Computed values

C14H14N4O4 [P-1, triclinic] (pressure: 4 GPa) was studied in GLLB-SC, where its calculated minimum direct band gap equals 3.210 eV.

CoPdS2 [P-6m2, hexagonal] was studied in HSE06, where its frequency of the lowest Γ-point optical mode (negative values denote imaginary frequencies) equals 85.15 1/cm.

Within LDA, C8H6I4 [P-1, triclinic] (remark: doubtful) is found to have an electron effective mass of 5.13 m₀.

Within PET-MAD-S 1.6 (machine-learned potential), Zr2ZnC [P63/mmc, hexagonal] is found to have a bulk modulus B_0 of 112 GPa.

Within r²SCAN, Ba2RuCoO6 [Fm-3m, cubic] is found to have a DOS within ~0.2 eV of E_F of 0.647 states/eV per atom, a spin polarization near the Fermi level of -1.19 % and a largest local spin magnetic moment μ_spin of 2.947 Bohr magnetons.

Within PET-OMat-S (machine-learned potential), Ti4FeRh [P4/mmm, tetragonal] (uniaxially strained by -1.5% along [110]) is found to have a volume of 14.7 Å^3/atom.

Within MS-B86bl, NbWMoS6 [P3m1] (-1.5% uniaxial strain along [11-20]) is found to have a DOS within ~0.2 eV of E_F of 0.281 states/eV per atom.

In5N2As3 [R3m, rhombohedral] was studied in PET-OMat-S (machine-learned potential), where its frequency of the lowest Γ-point optical mode (negative values denote imaginary frequencies) equals 29.66 1/cm.